Simulation summary

When an O self-interstitial in α-Al2O3 (charge -2, atom: Al with 7 O at 1.82 to 2.36 Å, 1.9 Å from the defect) is calculated with HSE06 ΔSCF on r2SCAN geometries (remark: such values missed their lab check, which had only other elements), the ΔEB(Al 2p) relative to the perfect crystal is -0.54 eV.